YSc₂Ga₃N₆ (yttrium scandium gallium nitride) (No. 164) by PBEsol (remark: doubtful) -> orientationally averaged electronic relative permittivity εr,∞ 10.96, n_avg (long-wavelength limit, mean over directions) 3.311
HfCuGa₅ intermetallic (No. 123) by HSE06 -> lowest zone-centre optic mode frequency (negative when imaginary) 81.26 cm^-1